Simulation summary

a free-standing (110) film of 8 cation layers cut from monoclinic (P21/c) HfO2 (with 1 NH3 taken up on each face per 38 Å² cell) was studied in r2SCAN+rVV10 (remark: not checked against measurements), where its CN_eff (cation layer 1 from the surface, two-face average) equals 5.8, its CN_eff (cation layer 2 from the surface, two-face average) equals 6.6, its CN_eff (cation layer 3 from the surface, two-face average) equals 6.7 and its CN_eff (cation layer 4 from the surface, two-face average) equals 6.7.

Within r2SCAN+rVV10, an antipolar Pbca ZrO2 (100) slab in vacuum (12 cation layers) (hkl relative to a 10.1 Å × 5.3 Å × 5.1 Å cell, unpassivated) (remark: not checked against measurements) is found to have a CN_eff (cation layer 1 from the surface, two-face average) of 5.4, a CN_eff (cation layer 2 from the surface, two-face average) of 6.8, a CN_eff (cation layer 3 from the surface, two-face average) of 6.9, a CN_eff (cation layer 4 from the surface, two-face average) of 6.8, a CN_eff (cation layer 5 from the surface, two-face average) of 6.8 and a CN_eff (cation layer 6 from the surface, two-face average) of 6.8.

an unsupported (101) nanosheet comprising 5 cationic layers of t-Hf0.5Zr0.5O2 (P42/nmc) (Miller indices referred to a 3.6 × 3.6 × 5.2 Å cell, alternating Hf and Zr planes, under +3% biaxial strain, clean surfaces) was studied in r2SCAN+rVV10 (remark: not checked against measurements; it may have no barrier to the lower form; only metastable), where its ECoN in cation layer 1 (numbered from the positive face of the polarization) equals 5.5, its ECoN in cation layer 2 (numbered from the positive face of the polarization) equals 6.4, its ECoN in cation layer 3 (numbered from the positive face of the polarization) equals 6.2, its ECoN in cation layer 4 (numbered from the positive face of the polarization) equals 6.4 and its ECoN in cation layer 5 (numbered from the positive face of the polarization) equals 5.4.